Simulation summary

r2SCAN+rVV10 predicts that Ti3TaSe8 (No. 166) has an optical absorption per unit volume of a small spherical particle in water between 400 and 700 nm of 17 μm²/μm³ and an optical absorption per unit volume of a small spherical particle in water between 700 and 1350 nm of 5.3 μm²/μm³.
r²SCAN predicts that Pt2CrAl (No. 123) has an optical absorption per unit volume of a small spherical particle in water between 400 and 700 nm of 13 μm²/μm³ and an optical absorption per unit volume of a small spherical particle in water between 700 and 1350 nm of 3.5 μm²/μm³.
r²SCAN gives La3Pd2Cu (No. 123) an optical absorption per unit volume of a small spherical particle in water between 400 and 700 nm of 19 μm²/μm³ and an optical absorption per unit volume of a small spherical particle in water between 700 and 1350 nm of 10 μm²/μm³.
r²SCAN gives V6AuSn (No. 200) an optical absorption per unit volume of a small spherical particle in water between 400 and 700 nm of 12 μm²/μm³ and an optical absorption per unit volume of a small spherical particle in water between 700 and 1350 nm of 3.7 μm²/μm³.
r²SCAN predicts that BaIrPd2In4 (No. 166) has an optical absorption per unit volume of a small spherical particle in water between 400 and 700 nm of 24 μm²/μm³ and an optical absorption per unit volume of a small spherical particle in water between 700 and 1350 nm of 5.6 μm²/μm³.
r²SCAN gives Ca5Rh2Ag2 (No. 64) an optical absorption per unit volume of a small spherical particle in water between 400 and 700 nm of 24 μm²/μm³ and an optical absorption per unit volume of a small spherical particle in water between 700 and 1350 nm of 7.3 μm²/μm³.
r²SCAN gives Sr2PdAl3 (No. 166) an optical absorption per unit volume of a small spherical particle in water between 400 and 700 nm of 28 μm²/μm³ and an optical absorption per unit volume of a small spherical particle in water between 700 and 1350 nm of 4.8 μm²/μm³.
r²SCAN gives Hf4PdAl (No. 97) an optical absorption per unit volume of a small spherical particle in water between 400 and 700 nm of 18 μm²/μm³ and an optical absorption per unit volume of a small spherical particle in water between 700 and 1350 nm of 4.4 μm²/μm³.
r²SCAN gives ZrNiIn5 (P4/mmm) an optical absorption per unit volume of a small spherical particle in water between 400 and 700 nm of 12 μm²/μm³ and an optical absorption per unit volume of a small spherical particle in water between 700 and 1350 nm of 5.2 μm²/μm³.
r²SCAN gives Mo2Rh3Ir3 (No. 6) an optical absorption per unit volume of a small spherical particle in water between 400 and 700 nm of 5.6 μm²/μm³ and an optical absorption per unit volume of a small spherical particle in water between 700 and 1350 nm of 2.8 μm²/μm³.
r²SCAN predicts that SrNi2GeP (No. 107) has an optical absorption per unit volume of a small spherical particle in water between 400 and 700 nm of 25 μm²/μm³ and an optical absorption per unit volume of a small spherical particle in water between 700 and 1350 nm of 7.8 μm²/μm³.
r²SCAN gives ScTiNiCu (No. 216) an optical absorption per unit volume of a small spherical particle in water between 400 and 700 nm of 18 μm²/μm³ and an optical absorption per unit volume of a small spherical particle in water between 700 and 1350 nm of 8.3 μm²/μm³.